With HSE06 (partly with r2SCAN force constants) + T-matrix and Boltzmann transport, we obtain for Ga-site Sb in GaInO4Zn [R3m] (ordered structure, neutral defects, concentration 1 × 10²⁰ cm⁻³, directionally averaged) (remark: the same calculation in r2SCAN missed its lab check; the real, disordered material conducts heat much less well) a k_L (T = 300 K, boundary scattering length 20 nm) of 4.75 W/m·K, a k_L (T = 300 K, boundary scattering length 100 nm) of 7.38 W/m·K and a k_L (T = 300 K, boundary scattering length 1000 nm) of 11.2 W/m·K. Calculations on a Ga atom (bonded to 4 O; 2.97 Å from the defect) at an O vacancy holding one H (charge +1; as H on metal; the missing O was bonded to 4 Zn; nearest metals Zn at 1.7 Å, Zn at 2.1 Å, Zn at 2.7 Å, Zn at 2.7 Å and Ga at 3.2 Å) in amorphous Ga-Zn oxide (Ga:Zn = 1:5) with LAK on r2SCAN geometries (remark: such values missed their lab check; a learned potential made the glass; the sign means little, as η is near 1) yield a NQCC C_Q for Ga-71 of 17.5 MHz.